Computed values

transition-state theory on optB88-vdW//r²SCAN+rVV10 (no better than guessing on published processes) predicts that the initial uptake of bis(ethylcyclopentadienyl)ruthenium with no inhibitor on bare cubic TaN(100), distorted versus methylated amorphous SiO2 (a model of SiOCH), with 2.8 Si-CH3 and 1.4 OH per nm² (precursor at 10 Pa) (remark: r2SCAN+rVV10 missed its lab check on sticking probabilities; first steps on ideal surfaces, not a film's selectivity; one patch of a glass that a learned potential made; the limits are for a further step that takes 1 s or no time; the slab may have a lower form; this approach missed its lab check on selectivity; uptake on SiOCH may be too high; uptake on TaN(100) may be too high) has a lower limit of log10 of the uptake rate on TaN(100) over that on SiOCH (150 °C) of 11.7 and a upper limit of log10 of the uptake rate on TaN(100) over that on SiOCH (150 °C) of 15.4.